Formula  Symmetry  Case  Functional  Remark  Result
Sr2Mn3As2O2  I4/mmm  (100) surface, 7.8 Å film  PBEsol  -  average nearest-neighbor distance 2.243 angstrom; z_max − z_min of the slab's atomic positions 6.541 angstrom; min. internuclear distance 1.932 angstrom
V3PO7  R3m  (11-20) surface, 8.0 Å film  HSE06  -  average nearest-neighbor distance 1.714 angstrom; z_max − z_min of the slab's atomic positions 7.227 angstrom; min. internuclear distance 1.512 angstrom
intermetallic Nb₅Pd₄Au  P4/mmm  (110) slab, d_slab = 3.9 Å  r2SCAN  -  average nearest-neighbor distance 2.672 angstrom; z_max − z_min of the slab's atomic positions 1.991 angstrom; min. internuclear distance 2.643 angstrom
intermetallic Np₂Pt₂In  P4/mbm  (100) slab, d_slab = 7.6 Å  PBEsol  not the ground state  average nearest-neighbor distance 2.822 angstrom; z_max − z_min of the slab's atomic positions 6.097 angstrom; min. internuclear distance 2.786 angstrom
vanadium tungsten silicide VW₂Si₆  Immm  (010) slab, d_slab = 11.7 Å  PBEsol  -  average nearest-neighbor distance 2.535 angstrom; z_max − z_min of the slab's atomic positions 10.30 angstrom; min. internuclear distance 2.465 angstrom
Ta₄SnC₂P  P6̄m2  (112̄0) slab, d_slab = 4.9 Å  r2SCAN  -  average nearest-neighbor distance 2.246 angstrom; z_max − z_min of the slab's atomic positions 3.900 angstrom; min. internuclear distance 2.044 angstrom
calcium tungsten nitride Ca₃WN₃  P6₃/m  (0001) slab, d_slab = 5.0 Å  PBEsol  -  average nearest-neighbor distance 2.059 angstrom; z_max − z_min of the slab's atomic positions 2.547 angstrom; min. internuclear distance 1.852 angstrom
intermetallic VNi₅  -  slab cut parallel to the (110) plane, around 9 Å thick, {311} surface in the parent cubic setting, substitutional Co on the outermost Ni sites  PBEsol  doubtful  average nearest-neighbor distance 2.398 angstrom; geometric thickness (center to center of the outermost atoms) 8.197 angstrom; substituent–host NN distance in the slab 2.367 angstrom
intermetallic BaAg₄Zn₄  I4/m  (001) slab, d_slab = 9.1 Å  r2SCAN  -  average nearest-neighbor distance 2.696 angstrom; z_max − z_min of the slab's atomic positions 7.135 angstrom; min. internuclear distance 2.564 angstrom
Mn3Fe2Co  Cmm2  (010) surface, 5.9 Å film  PBEsol  doubtful  average nearest-neighbor distance 2.361 angstrom; z_max − z_min of the slab's atomic positions 4.110 angstrom; min. internuclear distance 2.313 angstrom
intermetallic Ta₂W  Cmcm  (110) slab, d_slab = 9.4 Å  r2SCAN  -  average nearest-neighbor distance 2.650 angstrom; z_max − z_min of the slab's atomic positions 8.511 angstrom; min. internuclear distance 2.520 angstrom
Sn2SSe  Pmc21  sheet, 4 layers  r2SCAN+rVV10  -  average nearest-neighbor distance 2.661 angstrom; geometric thickness (center to center of the outermost atoms) 20.01 angstrom; average interlayer spacing 5.691 angstrom